Task: estimate the DFT (r2SCAN) result for La2AmO5 (C2/c).
Answer: nearest neighbours (Am–O) 2.13 Å and nearest neighbours (La–O) 2.32 Å

Task: estimate the DFT (r2SCAN) result for Ti2MnS4 (C2/m).
Answer: nearest neighbours (Ti–S) 2.42 Å and nearest neighbours (Mn–S) 2.49 Å

Q: What does DFT (r2SCAN) give for Zn7Ni2Ba2 (P-1)?
A: The nearest neighbours (Ni–Zn) is 2.32 Å and the nearest neighbours (Ba–Zn) is 3.22 Å.

Q: What does r2SCAN+rVV10 give for C8H7BrO2 (P21)?
A: The nearest neighbours (H–O) is 0.98 Å, the nearest neighbours (C–H) is 1.08 Å, the nearest neighbours (C–O) is 1.23 Å, the nearest neighbours (C–C) is 1.39 Å and the nearest neighbours (C–Br) is 1.90 Å.

Task: estimate the r2SCAN+U result for Fe4Co4Ca5Sr3O24 (P1).
Answer: nearest neighbours (Co–O) 1.77 Å, nearest neighbours (Fe–O) 1.83 Å, nearest neighbours (Ca–O) 2.34 Å and nearest neighbours (Sr–O) 2.45 Å

Q: What does r2SCAN+U give for Np2TlF8 (C2/m)?
A: The nearest neighbours (Np–F) is 2.32 Å and the nearest neighbours (Tl–F) is 2.90 Å.

Q: What does DFT (r2SCAN) give for Zn3HgK2F12 (C2/m)?
A: The nearest neighbours (Zn–F) is 1.91 Å, the nearest neighbours (Hg–F) is 2.06 Å and the nearest neighbours (K–F) is 2.86 Å.

Q: What does DFT (r2SCAN) give for In3Rh4Fe (P4/mmm)?
A: The nearest neighbours (Fe–Rh) is 2.61 Å and the nearest neighbours (Rh–In) is 2.76 Å.

Task: estimate the DFT (r2SCAN) result for Ir5CoTi6 (Cmmm).
Answer: nearest neighbours (Ti–Ir) 2.63 Å and nearest neighbours (Ti–Co) 2.65 Å

Q: What does DFT (r2SCAN) give for V2TiNa2S6 (C2/m)?
A: The nearest neighbours (V–S) is 2.37 Å, the nearest neighbours (Ti–S) is 2.42 Å and the nearest neighbours (Na–S) is 2.81 Å.

Task: estimate the r2SCAN+rVV10 result for La2OSBr2 (Pmc21).
Answer: nearest neighbours (La–O) 2.40 Å, nearest neighbours (La–S) 2.84 Å and nearest neighbours (La–Br) 2.95 Å

Q: What does DFT (r2SCAN) give for AlTi6Si (P-6m2)?
A: The nearest neighbours (Ti–Ti) is 2.74 Å, the nearest neighbours (Ti–Si) is 2.78 Å and the nearest neighbours (Ti–Al) is 2.80 Å.

Q: What does DFT (r2SCAN) give for Zn2Au5 (Ibam)?
A: The nearest neighbours (Au–Zn) is 2.65 Å and the nearest neighbours (Au–Au) is 2.76 Å.

Q: What does r2SCAN+U give for UCdCaF8 (I-4m2)?
A: The nearest neighbours (U–F) is 2.29 Å, the nearest neighbours (Cd–F) is 2.34 Å and the nearest neighbours (Ca–F) is 2.36 Å.

Q: What does r2SCAN+rVV10 give for PtPTe (Pbcn)?
A: The nearest neighbours (P–P) is 2.21 Å, the nearest neighbours (Pt–P) is 2.31 Å and the nearest neighbours (P–Te) is 2.51 Å.

Task: estimate the r2SCAN+rVV10 result for C26H22Ag2F14O4S2 (P-1).
Answer: nearest neighbours (H–C) 1.08 Å, nearest neighbours (C–O) 1.24 Å, nearest neighbours (C–F) 1.33 Å, nearest neighbours (C–C) 1.39 Å, nearest neighbours (C–S) 1.78 Å and nearest neighbours (Ag–O) 2.27 Å

Q: What does DFT (r2SCAN) give for NiHf4P (P4/mcc)?
A: The nearest neighbours (Ni–Ni) is 2.63 Å, the nearest neighbours (P–P) is 2.63 Å and the nearest neighbours (Hf–Ni) is 2.71 Å.

Q: What does DFT (r2SCAN) give for Sr3Au2In7 (R-3m)?
A: The nearest neighbours (Au–In) is 2.83 Å, the nearest neighbours (In–In) is 3.03 Å, the nearest neighbours (Sr–Au) is 3.59 Å and the nearest neighbours (Sr–In) is 3.62 Å.

Task: estimate the r2SCAN+rVV10 result for C15H15IN2O4 (Cc).
Answer: nearest neighbours (H–O) 0.98 Å, nearest neighbours (H–N) 1.03 Å, nearest neighbours (C–H) 1.08 Å, nearest neighbours (C–O) 1.25 Å, nearest neighbours (C–N) 1.29 Å and nearest neighbours (C–C) 1.38 Å

Task: estimate the DFT (r2SCAN) result for Ni2La3Si3 (Cmcm).
Answer: nearest neighbours (Ni–Si) 2.40 Å, nearest neighbours (La–Ni) 2.99 Å and nearest neighbours (La–Si) 3.02 Å

Task: estimate the DFT (r2SCAN) result for Zr2RhIr (Cmcm).
Answer: nearest neighbours (Zr–Ir) 2.71 Å and nearest neighbours (Zr–Rh) 2.75 Å

Q: What does DFT (r2SCAN) give for PtCr2VN (P4/mmm)?
A: The nearest neighbours (Cr–N) is 1.96 Å, the nearest neighbours (V–N) is 1.96 Å and the nearest neighbours (V–Pt) is 2.77 Å.

Task: estimate the DFT (r2SCAN) result for U2Cu2As3O (P4/nmm).
Answer: nearest neighbours (U–O) 2.35 Å, nearest neighbours (Cu–As) 2.45 Å, nearest neighbours (As–As) 2.77 Å and nearest neighbours (U–As) 2.97 Å

Task: estimate the DFT (r2SCAN) result for Sm3Si6N11 (P4bm).
Answer: nearest neighbours (Si–N) 1.68 Å and nearest neighbours (Sm–N) 2.42 Å

Q: What does DFT (r2SCAN) give for CaCu4Au8 (I4/mmm)?
A: The nearest neighbours (Cu–Au) is 2.64 Å and the nearest neighbours (Ca–Au) is 3.05 Å.

Task: estimate the DFT (r2SCAN) result for Cu3Na2Ge4O12 (P-1).
Answer: nearest neighbours (Ge–O) 1.72 Å, nearest neighbours (Cu–O) 1.92 Å and nearest neighbours (Na–O) 2.29 Å

Task: estimate the r2SCAN+U result for CuMg2Co3O8 (R3m).
Answer: nearest neighbours (Co–O) 1.88 Å, nearest neighbours (Cu–O) 1.89 Å and nearest neighbours (Mg–O) 1.92 Å

Q: What does DFT (r2SCAN) give for LuRhAl (Pnma)?
A: The nearest neighbours (Rh–Al) is 2.55 Å and the nearest neighbours (Lu–Rh) is 2.82 Å.

Task: estimate the DFT (r2SCAN) result for ZnCo4Nb (F-43m).
Answer: nearest neighbours (Co–Co) 2.35 Å, nearest neighbours (Nb–Co) 2.76 Å and nearest neighbours (Co–Zn) 2.77 Å

Task: estimate the r2SCAN+rVV10 result for RbLiWS4 (P21/m).
Answer: nearest neighbours (W–S) 2.18 Å, nearest neighbours (Li–S) 2.45 Å and nearest neighbours (Rb–S) 3.31 Å

Q: What does DFT (r2SCAN) give for PbBe2(BO3)2 (P-1)?
A: The nearest neighbours (B–O) is 1.36 Å, the nearest neighbours (Be–O) is 1.58 Å and the nearest neighbours (Pb–O) is 2.55 Å.

Task: estimate the r2SCAN+rVV10 result for C8H11NO3S2 (P-1).
Answer: nearest neighbours (C–H) 1.08 Å, nearest neighbours (C–O) 1.21 Å, nearest neighbours (C–C) 1.35 Å, nearest neighbours (C–N) 1.36 Å, nearest neighbours (O–N) 1.38 Å and nearest neighbours (C–S) 1.67 Å